Calculated properties

* germanium–bromine neutral-atom pair in isolation, lowest-energy state found, μ > 0 for Br(δ+) polarity: scalar-relativistic r2SCAN net electric dipole at a pair distance of 1.2 Å 2.88 D, net electric dipole at a pair distance of 1.3 Å 2.88 D, net electric dipole at a pair distance of 1.4 Å 2.78 D, net electric dipole at a pair distance of 1.5 Å 2.58 D, net electric dipole at a pair distance of 1.6 Å 2.29 D, net electric dipole at a pair distance of 1.8 Å 1.46 D
* gaseous AsH(OMe), name: hydrido(methoxo)arsenic: ωB97M-V without VV10//ωB97X-D3(BJ) molecular dipole moment 1.30 D